| compound | symmetry | case | functional | calculated E<sub>gap</sub> [eV] |
|---|---|---|---|---|
| monoclinic Cd<sub>2</sub>ClI<sub>5</sub>Mn | Cm | +3% uniaxial strain parallel to [100] | LDA+U | 1.86 |
| tetragonal GeHg<sub>2</sub>P<sub>4</sub>Si | I-4 | - | DFT (r2SCAN) | 0.99 |